Calculated properties

Compound  Space group  System  Functional  Remark  Result
CF5NS2  P-1, No. 2  at 3 GPa  sX-LDA  -  computed smallest direct gap 4.230 eV
Ag3GeF7  R3m, No. 160  -3% uniaxial strain along [11-20]  PBEsol  -  mean electron mass 0.45 m_e
Hf6MoSi  Pm-3  -  PET-OMAD-S (machine-learned potential)  -  lowest optical phonon at the zone centre (negative if imaginary) 51.13 cm⁻¹
CoPtPd2Si5  P3m1  -1.5% uniaxial strain along [0001]  HSE06  -  density of states within about 0.2 eV of the Fermi level 0.283 states/eV per atom; energy relative to the unstrained cell 1.278 meV/atom; uniaxial stress, positive in tension -1.772 GPa
Cu2MnHfS4  I-42m, No. 121  +2% biaxial strain in the (010) plane, other dimensions held  vdW-DF-C09  -  computed band gap 1.20 eV
TiCo2PtAl2  Amm2, No. 38  -  r²SCAN  -  volume 13.1 Å³/atom
MgZnTe2  P3m1  -  PBEsol+D3  doubtful: it includes the strain energy of another functional's geometry  energy of formation -0.55 eV/atom
C40 VSi2  P6222  -  SCAN  -  density of states within about 0.2 eV of the Fermi level 0.547 states/eV per atom